Simulation summary

Au₃Al₂GaSe₆ (C2/m, No. 12) by DFT-PBEsol => mean interatomic distance between aluminum and its 6 nearest neighbouring atoms 2.540 Å, mean interatomic distance between gallium and its 6 nearest neighbouring atoms 2.573 Å